At the r2SCAN with HSE06 band edges level, a N_Se center in Cu₃NbSe₂S₂ [#35] (in the growth that favours it most) (remark: further charges may be stable) shows an E_f(q = 0, EF = E_VBM) of 3.42 eV and an E_f(q = -1, EF = E_VBM) of 3.74 eV. At the DFT (r2SCAN) level, a (110) slab of Ta₃Zn₂N [#213] (terminated by 2 Ta, with 2 Zn beneath) shows an isotropic part of the surface stress tensor (positive for tension) of 1.6 N/m. At the DFT (r2SCAN) level, the (001) surface of Ba5In2Bi [I4/mcm] (ending in half a plane of Bi over 2 Ba) shows an isotropic part of the surface stress tensor (positive for tension) of -0.2 N/m. At the r2SCAN+rVV10 with HSE06 band edges level, a N_Se center in Ra₂SrSe₃ [#164] (site 1b at 0 0 0.5) shows a photoluminescence linewidth at 300 K for recombination of a valence-band hole with the defect in charge state -1 of 0.42 eV. At the r2SCAN with HSE06 band edges level, Cl on O's site in clinoenstatite (MgSiO3) [P21/c] (site 4e at 0.13 0.02 0.74) shows a number of unpaired electrons (q = +1) of 0.00, a number of unpaired electrons (q = 0) of 1 and a number of unpaired electrons (q = -1) of 0.00. According to r2SCAN with HSE06 band edges, a Co_Mg center in CaMg₂As₂ [#164] (in the growth that favours it most) has a defect formation energy E^f for a mid-gap Fermi level of 0.64 eV. According to DFT (r2SCAN), a (001) slab of Y₂PtS [#63] (Y₂PtS-terminated, with Y₂PtS beneath) has an isotropic part of the surface stress tensor (positive for tension) of 1.8 N/m. At the DFT (r2SCAN) level, a (0001) slab of Mg₃Rh₄Sb [#166] (Rh-terminated, with Sb beneath) shows a workfunction of 4.71 eV. At the r2SCAN with HSE06 band edges level, F on O's site in LuTaO4 [I41/a] shows a transition level ε(+/0) measured from the VBM of 4.84 eV and a transition level ε(+/0) measured down from the CBM of 1.17 eV. At the DFT (r2SCAN) level, a (112̄0) slab of Sr₆CaSn(BO₃)₆ [#148] (O-terminated, with a half layer of Sr and Sr beneath, from the bulk band edges) shows a VBM depth below vacuum of 4.42 eV. According to r2SCAN+rVV10 with HSE06 band edges, a Seᵢ center in β-germanium(IV) selenide (in the growth that favours it most) (remark: further charges may be stable) has an E_f(q = +2, EF = E_VBM) of 0.10 eV, an E_f(q = +1, EF = E_VBM) of 0.38 eV, an E_f(q = 0, EF = E_VBM) of 0.65 eV, an E_f(q = -1, EF = E_VBM) of 3.07 eV and an E_f(q = -2, EF = E_VBM) of 5.46 eV. According to r2SCAN with HSE06 band edges, N on O's site in Sn2O(SO4) [P-421c] (site 8e at 0.17 0.19 0.65, in the growth that favours it most) (remark: further charges may be stable) has an E_f(q = +1, EF = E_VBM) of 2.10 eV, an E_f(q = 0, EF = E_VBM) of 3.29 eV and an E_f(q = -1, EF = E_VBM) of 4.37 eV.